Computed values

an interstitial O2 molecule in amorphous Ga-Zn oxide (Ga:Zn = 1:5) (at a site beside a void where it rests at charge 0 as a triplet O2 molecule, with O bonded to no metal, and O bonded to Zn at 2.46 Å, Fermi level at the conduction band minimum, against O2 gas) was studied in r2SCAN (remark: a learned potential made the glass; not checked against measurements, and a related check on crystals missed; without dispersion; one site in one model), where its formation energy (charge 0) equals 0.25 eV. Within r²SCAN+rVV10, tetragonal (P42/nmc) HfO₂:Yb with Yb at a cation-site fraction of 12.5% and compensating V_O at an O-site fraction of 3.12% (zero external stress, random alloy modelled by one Hf₂₈Yb₄O₆₂ SQS) (remark: not checked against measurements; the tetragonal cell is distorted, and is tetragonal only on average; 4f levels left out) is found to have a calculated band gap (counting any defect levels) of 4.80 eV. the (332)[1-10] symmetric tilt grain boundary in θ-CuAl2 was studied in PBEsol (remark: not checked against measurements), where its work of separation equals 2.56 J/m². Within PBEsol (partly with r²SCAN force constants) + T-matrix and Boltzmann transport, a substitutional La impurity at the Al site in cubic aluminum arsenide (uncharged defects at 1E20/cm3, 300 K, relaxation-time approx.) (remark: the same calculation in r2SCAN missed its lab check; from a small supercell, whose images affect the defect strongly) is found to have a phonon frequency (below which 50% of the heat is carried) of 2.7 THz and a phonon mean free path (below which 50% of the heat is carried) of 84 nm. Within r2SCAN, a Si dangling bond (backed by three Si) near the interface of SiO2 on Si(001) (model 3) (0.8 Å into the Si from interface 2, total charge +1, reaction: Si-H + H on an anion → bare Si + H2) (remark: one path at one site in one model; the H2 is bound to the site; the reactants have a lower arrangement; the same calculation in HSE06 missed its lab check) is found to have an energy of the initial state relative to the neutral dangling bond alone, H2 in the gas and a hole at the valence edge of Si of 0.44 eV. Within r2SCAN, an O atom (bonded to 1 In, 1 Ga and 2 Zn; 3.02 Å from the defect) at an O vacancy holding one H (charge +1; as H on metal; the missing O was bonded to 2 In and 1 Zn; nearest metals In at 2.1 Å, In at 2.1 Å, Zn at 2.3 Å, Ga at 2.9 Å and Zn at 3.1 Å) in amorphous InGaZnO4 (remark: such values missed their lab check; a learned potential made the glass; the structure isn't a minimum in HSE06) is found to have a quadrupole coupling C_Q of ¹⁷O of 3.04 MHz and a field-gradient asymmetry η of 0.39. a stack of WS2, MoS2 and WS2 (bottom to top) in AbA BcB CaC stacking (sites lettered from the bottom, anions in capitals, strained to a common lattice) was studied in LDA (remark: not checked against measurements), where its lattice constant equals 3.127 Å, its electrostatic potential step (vacuum above minus below) equals -163.7 mV and its out-of-plane 2D polarization (positive upward) equals -1.449 pC/m. Within binary-encounter-Bethe (BEB) theory on Hartree-Fock orbitals with an ωB97M-V threshold, gaseous SiMe (name: methylsilicon) (remark: not checked against measurements) is found to have an electron-impact ionization rate coefficient (Maxwellian electrons, kT = 2 eV) of 1e-15 m³/s, an electron-impact ionization rate coefficient (Maxwellian electrons, kT = 3 eV) of 4.7e-15 m³/s, an electron-impact ionization rate coefficient (Maxwellian electrons, kT = 5 eV) of 1.9e-14 m³/s and an electron-impact ionization rate coefficient (Maxwellian electrons, kT = 10 eV) of 7.2e-14 m³/s.